Calculated properties

Ir(CH2CHCHCH2)Cp adsorbed on Ir(211) precovered with 5.5 H per nm², 1.82 nm² of surface per periodic cell
functional: rev-vdW-DF2
shortest Ir-Ir bond length at the adsorbate/surface interface: 2.63 Å
shortest adsorbate-to-substrate C–Ir bond distance: 2.12 Å
longest C-C bond length in the adsorbate: 1.49 Å
longest intra-adsorbate Ir-C bond length: 2.27 Å

Si(001)-(2×1):H surface, apart from the reacting sites, reaction SiHCl3(g) → SiHCl2* + Cl* (dissociative adsorption; SiHCl2 goes to the P atom and Cl to the Si atom) at the two atoms of one dimer (bare Si and bare P), cell cross-section 2.36 nm² parallel to the surface
functional: transition-state theory on HSE06-D3(BJ)//r2SCAN+rVV10 with a ωB97M-V cluster correction
remark: r2SCAN+rVV10 missed its lab check on barriers
decadic logarithm of the rate per available site in 1/s, from the gas phase over the barrier, at 1 Torr and 400 °C: -1.3
decadic logarithm of the rate per available site in 1/s, from the gas phase over the barrier, at 1 Torr and 600 °C: -0.8
decadic logarithm of the rate per available site in 1/s, from the gas phase over the barrier, at 1 Torr and 800 °C: -0.4
decadic logarithm of the rate per available site in 1/s, from the gas phase over the barrier, at 1 Torr and 1000 °C: -0.1
log10 k_ads→TS (k in s⁻¹) at 400 °C: 6.4
log10 k_ads→TS (k in s⁻¹) at 600 °C: 7.6

P-4m2 phase of GaAlAs2 with magnesium substituted for 6.25% of its gallium atoms (6.8×10²⁰ dopants per cm³), ordered alloy phase, periodic dopants in the neutral charge state, undoped r2SCAN lattice vectors, spin-orbit effects omitted
functional: TASK on r2SCAN geometries
remark: not checked against measurements
number of free holes per dopant atom: 1

Cu (space group Fm-3m, no. 225), Mg randomly substituted for Cu, 25.0 defects per 100 lattice sites
functional: GGA-PBEsol
remark: the lattice partly rebuilt itself on relaxing; a cell changed shape, which a film might not allow
ρ: 6.84 g/cm^3
volume dilatation referred to a perfect lattice of as many sites (uncertain by no less than 0.5 percentage points): 15.8 %

shorted metal-ferroelectric-metal structure of Pca2_1 Hf0.5Zr0.5O2(001) with Mo(110) as top and bottom electrodes, film thickness 8 cation layers, ordered cations, bcc Mo constrained to the film's in-plane lattice, abrupt junctions, one domain, P vs. cubic fluorite, F inserted at the top interface at 1/2 per cation of the last plane
functional: r2SCAN+rVV10
remark: not checked against measurements; such voltages were far off in lab checks, mostly with the wrong sign
top-minus-bottom electron barrier asymmetry at D = 0, expressed as a voltage: 0.02 V

Cu diffusion in Ru (bulk)
functional: RPBE+D4
remark: the same calculation in r2SCAN missed its lab check
relative stability of substitutional Cu (energy above the lowest-energy Cu state there): 0.00 eV
excess energy of the Cu_Ru–V_Ru defect complex over the most favorable Cu state there: 3.08 eV

α-quartz SiO2, substitutional F impurity at the O site next to a substitutional Zr impurity at the Si site, charge 0, spin 1/2, about C1 symmetry, nucleus: O with 2 Si at 1.62 Å, 3.32 Å from the atom with the most spin
functional: r2SCAN on HSE06 geometries
remark: this charge is never the stable one; in a test radical the isotropic part was over 25% off the all-electron value
isotropic hyperfine parameter a for ¹⁷O: -11.7 MHz
axial component of the ¹⁷O hyperfine tensor, (A∥ − A_iso)/2: -1.21 MHz

CH3N(CH)CH3* → N(CH3)2* + CH* on the Al/Cu-terminated θ-CuAl2(101) surface
functional: harmonic transition-state theory on optB88-vdW//rev-vdW-DF2
remark: the same calculation in rev-vdW-DF2 missed its lab check on barriers
log10 of the rate constant of the forward reaction in s⁻¹ at 200 °C: 5.5
log10 of the rate constant of the forward reaction in s⁻¹ at 300 °C: 7.0
log10 of the rate constant of the forward reaction in s⁻¹ at 400 °C: 8.1
common logarithm of the rate constant of the back reaction in s⁻¹ per site, at 300 °C and unit coverages: 0.4

YAG (Y3Al5O12) (space group Ia-3d, no. 230), substitutional Nb impurity at the Y site
functional: HSE
remark: less sure for a partly filled d or f shell; the host's gap may be too narrow
(+1/+2) double donor level above the valence band: 2.67 eV
(+1/+2) double donor level below the conduction band: 3.62 eV
(0/+1) donor level above the valence band: 4.16 eV
(0/+1) donor level below the conduction band: 2.12 eV

a-InGaZnO (In:Ga:Zn = 2:1:2), Ga atom (bonded to 4 O; 2.64 Å from the defect) at interstitial H (charge -1; as a hydroxyl; nearest metals Ga at 2.3 Å, Ga at 2.5 Å, Ga at 2.6 Å, Zn at 2.6 Å and In at 2.6 Å)
functional: r²SCAN
remark: not checked against measurements; a learned potential made the glass; metals trap two of the electrons, and in HSE06 such forms are almost never as stable as charge +1; includes a lasting rearrangement of the glass; without the cell's charged background, about 0.2 eV higher per unit of positive charge; with the core hole its sign may differ
initial-state Ga 1s binding energy relative to the average for gallium in the defect-free film: 0.16 eV
initial-state Ga 1s core-level shift (CLS) from the same atom's binding energy in the pristine structure: 0.03 eV

monoclinic HfO2, substitutional vanadium impurity at the Hf site, charge -1, spin 1, about C1 symmetry, nucleus: O with 2 Hf at 2.02 to 2.08 Å and 1 V at 2.05 Å, 2.05 Å from the atom with the most spin
functional: HSE
isotropic hyperfine parameter a for ¹⁷O: 3.62 MHz
axial component of the ¹⁷O hyperfine tensor, (A∥ − A_iso)/2: -1.42 MHz
e²qQ/h for ¹⁷O: -1.98 MHz
electric field gradient asymmetry parameter: 0.44
spin density integrated over the atom's Voronoi cell: 0.026 electrons
net s-electron spin within the atom's projector augmented-wave sphere: -0.001 electrons

clean β-Si3N4(0001) surface, C atom (in C6H18N3Si; bonded to 2 H and N, and to Si of the surface) of reacted SiH(NMe2)3 (split into C6H18N3Si (on N and Si) and H (on N)), θ = 0.67 nm⁻²
functional: r2SCAN ΔSCF on r2SCAN+rVV10 geometries
remark: not checked against measurements; the surface is metastable, as it has a lower form; other products may be lower
C 1s core-level shift relative to C bonded to 3 H and N in gas-phase SiH(NMe2)3: -0.83 eV
C 1s BE shift (initial-state only, vs. C bound to 3 H and N in (Me2N)3SiH gas): 0.83 eV
core-hole screening contribution to the carbon 1s shift relative to C bonded to 3 H and N in gaseous SiH(NMe2)3: -1.66 eV